Simulation summary

crystal	space group	system	method	result
Ni₄SiGe₃	Pm, no. 6	+1% uniaxial strain along [010]	GGA-PBEsol	lattice parameter a 5.222 Å; cell parameter along the b axis 3.468 Å; c 5.660 Å; mass density 7.788 g cm⁻³; mean nearest-neighbour distance 2.309 Å; minimum first-shell distance around Si 2.259 Å
GaAgOTe	R3m, no. 160	at 4 GPa	LDA	lattice parameter a 3.069 Å; c 24.46 Å; mass density 8.018 g cm⁻³; mean nearest-neighbour distance 2.461 Å; minimum first-shell distance around Ag 2.983 Å; first-shell Ag bond distance (max.) 3.124 Å
TiWAlC	P-6m2	at 8 GPa	GGA-PBEsol	lattice parameter a 2.961 Å; c 13.37 Å; mass density 8.860 g cm⁻³; mean nearest-neighbour distance 2.240 Å
KAsO₃ (potassium metaarsenate)	Fd3̄m, no. 227	at 4 GPa	GGA-PBE	lattice parameter a 9.977 Å; mass density 4.334 g cm⁻³; mean nearest-neighbour distance 2.021 Å; minimum first-shell distance around As 1.896 Å; first-shell As bond distance (max.) 1.896 Å; ΔV/V -3.061 %
Fe₃RuSi₄	R3, no. 146	+0.5% biaxial strain in the (0001) plane	GGA-PBEsol	lattice parameter a 6.369 Å; c 7.762 Å; mass density 6.960 g cm⁻³; mean nearest-neighbour distance 2.286 Å; minimum first-shell distance around Si 2.278 Å; first-shell Si bond distance (max.) 2.874 Å
Ti₅PbBa₄O₁₅	P4/mmm, no. 123	-	r²SCAN	lattice parameter a 3.987 Å; c 19.92 Å; mass density 6.480 g cm⁻³; mean nearest-neighbour distance 2.153 Å
Zr₃CN	R3c, no. 161	+1.2% biaxial strain in the (0001) plane	GGA-PBE	lattice parameter a 5.781 Å; c 15.84 Å; mass density 6.513 g cm⁻³; mean nearest-neighbour distance 2.296 Å; minimum first-shell distance around Zr 2.291 Å; first-shell Zr bond distance (max.) 2.350 Å
Sc₂Ge₂Te₅	P3̄m1, no. 164	+2% uniaxial strain along [1-100]	rev-vdW-DF2	lattice parameter a 4.228 Å; c 16.96 Å; mass density 5.588 g cm⁻³; mean nearest-neighbour distance 2.920 Å; minimum first-shell distance around Te 2.846 Å; first-shell Te bond distance (max.) 3.096 Å
InY₂N₃	P3̄m1, no. 164	-	GGA-PBEsol	lattice parameter a 3.417 Å; c 8.116 Å; mass density 6.770 g cm⁻³; mean nearest-neighbour distance 2.384 Å; minimum first-shell distance around In 2.375 Å; first-shell In bond distance (max.) 2.375 Å
Au₄Co₁₅Sb	P4/mmm, no. 123	-	GGA-PBE	lattice parameter a 3.706 Å; c 18.57 Å
MoW₂Nb	Pmmm, no. 47	-1.5% biaxial strain in the (001) plane	GGA-PBE	lattice parameter a 3.154 Å; cell parameter along the b axis 4.448 Å; c 4.613 Å; mass density 14.28 g cm⁻³; mean nearest-neighbour distance 2.726 Å; minimum first-shell distance around Nb 2.726 Å
PtIr₇	Cmmm, no. 65	-	r²SCAN	lattice parameter a 5.461 Å; cell parameter along the b axis 7.729 Å; c 5.464 Å; mass density 22.18 g cm⁻³; mean nearest-neighbour distance 2.714 Å; minimum first-shell distance around Pt 2.730 Å